First-principles data

MnPtCuNi5 in Pmmm, no. 47 by SevenNet-0 (machine-learned potential) -> energy of formation -0.02 eV/atom
BaSr2Hf3O9 in P4/mmm, no. 123 by SevenNet-0 (machine-learned potential) -> energy of formation -3.41 eV/atom
ReMnAl2Pb2 in P-4m2, no. 115 by DFT (PBE) (remark: doubtful: it includes the strain energy of another functional's geometry) -> energy of formation 0.21 eV/atom
MgCdZn2S4 in Amm2, no. 38 by DFT (PBEsol) -> energy of formation -0.86 eV/atom
Ca2MoCrO6 in P4/mmm, no. 123 by PBE+U -> energy of formation -2.66 eV/atom
Ge3SeTe2 in C2/m, no. 12 by SCAN -> energy of formation -0.07 eV/atom
PbMnCl6 in Pmma, no. 51 by rVV10 -> energy of formation -0.95 eV/atom
Gd2TiAlO6 in Fm-3m, no. 225 by SevenNet-l3i5 (machine-learned potential) -> energy of formation -3.11 eV/atom
CuPtNiAl3 in Amm2, no. 38 by DFT (PBEsol) -> energy of formation -0.64 eV/atom
InGa4P3Sb2 in Cm, no. 8 by DFT (PBEsol) -> energy of formation -0.21 eV/atom
In3GaSe3S in P3m1, no. 156 by vdW-DF-cx -> energy of formation -0.55 eV/atom
Ni3Sn3Bi in Cm, no. 8 by r2SCAN meta-GGA (remark: doubtful: it includes the strain energy of another functional's geometry) -> energy of formation -0.11 eV/atom
SrHgBr3 in R3c, no. 161 by PET-MAD-S 1.6 (machine-learned potential) -> energy of formation -1.58 eV/atom
NbTa in Pm-3m, no. 221 by DFT (PBE) -> energy of formation 0.00 eV/atom
wurtzite ZnSe in P63mc by DFT (PBEsol) -> energy of formation -0.66 eV/atom; vs experiment: ZnSe (F-43m): formation enthalpy -163 kJ/mol (298 K)
LiPC2O6 in R32, no. 155 by DFT-LDA (remark: doubtful: it includes the strain energy of another functional's geometry) -> energy of formation -1.51 eV/atom
Fe2Mn3Ni3 in Pmmm, no. 47 by PET-OMat-S (machine-learned potential) -> energy of formation -0.01 eV/atom
Ta3Mo3ZnGe in R3 by PET-OMAD-S (machine-learned potential) -> energy of formation -0.14 eV/atom
W3MoSe5Te3 in Pm, no. 6 by MACE-MPA-0+D3(BJ) (machine-learned potential) -> energy of formation -0.42 eV/atom
InVO4 in Cmmm by DFT (PBEsol) -> energy of formation -1.95 eV/atom
Ti3Mo3Al2C4 in P3m1 by MACE-MPA-0 (machine-learned potential) -> energy of formation -0.51 eV/atom
FeGa2Se4 in P-42m by DFT (PBEsol) (remark: not the ground state) -> energy of formation -0.40 eV/atom
NiAgCu2 in R-3m, no. 166 by DFT (PBE) (remark: doubtful: it includes the strain energy of another functional's geometry) -> energy of formation 0.15 eV/atom
Al4SeS3 in P-3m1, no. 164, P-3m1 ordering, 17% unlike pairs by RPBE+D3 -> energy of formation -0.87 eV/atom
Ba2SrTi3O9 in Pmm2, no. 25 by DFT (PBE) -> energy of formation -3.11 eV/atom
WReSe4 in P-6m2, no. 187 by DFT-LDA (remark: doubtful: it includes the strain energy of another functional's geometry) -> energy of formation -0.32 eV/atom
Na4PNI2 in P3m1, no. 156 by PET-MAD-S 1.6 (machine-learned potential) -> energy of formation -0.85 eV/atom
MgSc2HfO6 in Imm2 by DFT (PBEsol) -> energy of formation -3.31 eV/atom
ZrVTi2Si4 in Pmmm, no. 47 by PET-OMat-S (machine-learned potential) -> energy of formation -0.44 eV/atom
Ti3Ta3Al2C4 in P-3m1 by DFT (PBE) -> energy of formation -0.76 eV/atom
Li3EuPt3Ni5 in R3m, no. 160 by PBE+U -> energy of formation -0.24 eV/atom
TiSiO4 in Pmma, no. 51 by DFT (PBE) -> energy of formation -2.91 eV/atom